First-principles data

HSE06 run on BaMnF4 (Cmc21) finished: bulk modulus K = 57 GPa
r2SCAN0 run on aragonite-type SrCO3 finished: bulk modulus K = 67 GPa; vs expt.: bulk modulus 59 GPa (strontianite (aragonite type), single crystal, 298 K, adiabatic, from single-crystal stiffnesses, Brillouin spectroscopy)